DFT results

Compound & System & Theory & Remark & Transition level above valence band (0/-2) [eV] & Pressure coefficient of the transition level's height above the valence band (0/-2) [meV/GPa] & Pressure coefficient of the transition level's depth below the conduction band (0/-2) [meV/GPa] \\
\hline
m-hafnium(IV) oxide & Hf-site Pb (Pb_Hf), ground-state structure at each charge state q & DD-r2SCAN & not checked against measurements & 3.75 & 43 & -35 \\